Calculations on spinel MnFe2O4 (transition: Curie) with HSE06 fit to orders, Monte Carlo yield a TC from Jij fitted to HSE06 energies of spin configurations of 543 K. Experimentally, it has a Curie temperature of 573 K (spinel, about 80% normal spinel).

With HSE06 fit to orders, Monte Carlo, we obtain for Ni2V4O9 in Cc (transition: Curie) a TC from Jij fitted to HSE06 energies of spin configurations of 71 K.

With HSE06 fit to orders, Monte Carlo, we obtain for SrCu3Mn4O12 in Im-3 (transition: Curie) a TC from Jij fitted to HSE06 energies of spin configurations of 155 K.

With HSE06 fit to orders, Monte Carlo, we obtain for SnVO4 in Cmmm (transition: Curie) a TC from Jij fitted to HSE06 energies of spin configurations of 7 K.

Calculations on NiMnSc2O6 in P21/c (transition: Curie) with HSE06 fit to orders, Monte Carlo yield a TC from Jij fitted to HSE06 energies of spin configurations of 13 K.

Calculations on VO2 in C2 (transition: Curie) with HSE06 fit to orders, Monte Carlo yield a TC from Jij fitted to HSE06 energies of spin configurations of 35 K.

With HSE06 fit to orders, Monte Carlo, we obtain for Fe7Ti5O18 in P1 (transition: Curie) a TC from Jij fitted to HSE06 energies of spin configurations of 112 K.

Calculations on CdCr2Te4 in Fd-3m with HSE06 fit to orders, Monte Carlo yield a TC from Jij fitted to HSE06 energies of spin configurations of 142 K.